At the one-shot HSE06 on r²SCAN+rVV10 orbitals and geometries level, an unsupported 8-cation-layer Hf$_{0.5}$Zr$_{0.5}$O$_{2}$ (011) slab cleaved from the monoclinic P21/c phase (Hf and Zr in alternate planes, at -1.5% biaxial strain, bare) (remark: not checked against measurements; the k-mesh can miss a band edge) shows an E$_{vac}$ − E$_{CBM}$(bulk) at the surface with the higher vacuum level of 2.49 eV and an electron affinity (EA) based on the bulk conduction band edge, on the side where the vacuum level is lower of 2.37 eV.
At the r²SCAN+rVV10 level, an unsupported 8-cation-layer HfO$_{2}$ (011) slab cleaved from the monoclinic P21/c phase (with 2 × (O replaced by 2 F) on each face per 37 Å² cell) (remark: not checked against measurements; the k-mesh can miss a band edge) shows an E$_{vac}$ − E$_{CBM}$(bulk) averaged over both faces of 5.20 eV.
According to HSE06 on r²SCAN+rVV10 geometries, a free-standing ZrO$_{2}$ slab (parent phase: polar orthorhombic Pca21, orientation: (001), cation layers: 3) (polar axis c, with 1 × (F⁻ added on the positive face and O replaced by F on the negative face) per 27 Å² cell) (remark: not checked against measurements; the k-mesh can miss a band edge) has an electron affinity from the bulk CBM at the positive polar surface of 1.94 eV and a χ (bulk CBM, P⁻ surface) of 3.38 eV.
According to one-shot HSE06 on r²SCAN+rVV10 orbitals and geometries, an unsupported ultrathin film of rutile-phase TiO$_{2}$ (P42/mnm) consisting of 6 cation planes parallel to (101) (bare) (remark: not checked against measurements; one-shot gaps come out too wide in this compound; the k-mesh can miss a band edge) has an E$_{vac}$ − E$_{CBM}$(bulk) averaged over both faces of 3.77 eV.
At the r²SCAN+rVV10 level, a free-standing (100) film of 8 cation layers cut from body-centred tetragonal (P42/mnm) AlN (indexed on a 5.3 × 5.3 × 3.1 Å cell, bare) (remark: not checked against measurements; the k-mesh can miss a band edge) shows an E$_{vac}$ − E$_{CBM}$(bulk) averaged over both faces of 1.72 eV.